crystal & space group & system & theory & remark & result \\
\hline
Hf2TiSe6 & P-3m1 & in the unit cell of Hf2TiS6 & vdW-DF-cx & - & near-Fermi-level density of states (DOS, window half-width ≈ 0.2 eV) 0.235 states/eV per atom \\
K2SnTaO6 & Fm-3m & - & r²SCAN & - & near-Fermi-level density of states (DOS, window half-width ≈ 0.2 eV) 0.504 states/eV per atom \\
IrAu3 & Pm-3m & - & vdW-DF-cx & doubtful & near-Fermi-level density of states (DOS, window half-width ≈ 0.2 eV) 0.876 states/eV per atom \\
InVSe2 & P-6m2 & - & WC & - & near-Fermi-level density of states (DOS, window half-width ≈ 0.2 eV) 0.557 states/eV per atom; average Fermi velocity 3.504 10⁵ m/s \\
VRu2 & Immm & in the unit cell of VNi2 & HSE & - & near-Fermi-level density of states (DOS, window half-width ≈ 0.2 eV) 0.773 states/eV per atom; average Fermi velocity 5.363 10⁵ m/s \\
MgNb2Ni3 & P4/mmm & +1.6% (001) biaxial strain, out-of-plane dimension fixed & LDA & - & near-Fermi-level density of states (DOS, window half-width ≈ 0.2 eV) 0.774 states/eV per atom \\
Mo2Si3C5 & R3m & uniaxial strain ε = -1.5% along [0001] & GGA-PBEsol & - & near-Fermi-level density of states (DOS, window half-width ≈ 0.2 eV) 0.336 states/eV per atom; energy relative to the unstrained structure 3.306 meV atom⁻¹; applied uniaxial stress (σ > 0 for tension) -6.311 GPa \\
Co3In2Ge2 & Immm & - & HLE17 & - & near-Fermi-level density of states (DOS, window half-width ≈ 0.2 eV) 0.607 states/eV per atom \\